CaIn2PbCl6 (R3) | HSE06 | energy of formation: -1.46 eV per atom